Calculated properties

Q: What does HSE06 hybrid DFT give for a Ge vacancy near the interface of GeO2 on Ge(001) (7.9 Å into the Ge from interface 1, at a site bonded to 4 Ge) (remark: one site in one model; one charge is only metastable; not converged with the cell's size; this method missed its lab check)?
A: The transition level above valence band of amorphous GeO2 (-2/-3) is 4.21 eV and the transition level below conduction band of amorphous GeO2 (-2/-3) is 0.98 eV.